Computed values

crystal & system & method & remark & peak depth of the impinging He relative to the slab's highest atom (negative on the vacuum side) [Å] & closest-approach distance r$_{min}$ of the projectile to any tungsten atom [Å] & max. recoil KE of any W slab atom [eV] \\
\hline
adsorbate-free W(100) & one impact of a neutral 15 eV He atom, incident along the normal, on a line that passes 0.42 Å from W at the top and 1.76 Å from W 1.5 Å below the top, slab at 0 K & r2SCAN molecular dynamics & one trajectory, not a mean & -0.99 & 1.12 & 0.93 \\